crystal  space group  case  functional  remark  result
PdAu2Sn4  C2/m  (010) surface, 6.3 Å film  vdW-DF3-opt2  -  work function 4.58 eV
ordered Mg0.5Zn0.5La2  No. 123  Mg-site Al (Al_Mg), sublattice concentration 1/4  r2SCAN+D3(BJ)+SOC  -  substitution energy -0.50 eV
ScHfZn2  No. 123  -  DFT-HSE06  -  theoretical band gap 0.00 eV
ordered Zr0.5Ti0.5VMo2N4  No. 12  -  DFT-PBEsol  -  density of states within about 0.4 eV of the Fermi level 0.421 states/eV per atom; shear modulus (Hill average) 213.0 GPa; Young's modulus (Hill average) 528.5 GPa; highest zone-centre vibration of the computed cell 658.4 cm⁻¹; energy of mixing from ZrVMo2N4 and TiVMo2N4 in the P2/m structure 6.123 meV/atom; Poisson's ratio (Hill average) 0.241
MgVGaO4  Imma  neutral Mg vacancy, 28-atom cell  r2SCAN+D3(BJ)  -  density of states within about 0.4 eV of the Fermi level 0.201 states/eV per atom; spin polarisation near the Fermi level 99.98 %; net spin moment of the cell 6 μB; largest spin moment on one atom 1.209 μB
L12 TiAl3 (111) surface  No. 221  6.8 Å thick film  r2SCAN+rVV10  -  density of states within about 0.2 eV of the Fermi level 0.516 states/eV per atom
Y2Cu2Te  No. 187  Cu-site Mn (Mn_Cu) (site 2 of 2), x_Mn = 25%  TASK  -  density of states within about 0.4 eV of the Fermi level 0.489 states/eV per atom; spin polarisation near the Fermi level -11.85 %; largest spin moment on one atom 3.983 μB
TiAu2  No. 139  Au-site Si (Si_Au), sublattice concentration 1/18  DFT-PBEsol  doubtful: this method may have relaxed the cell to another structure than the given one  spin polarisation near the Fermi level 10.44 %; net spin moment of the cell 2.422 μB; largest spin moment on one atom 0.459 μB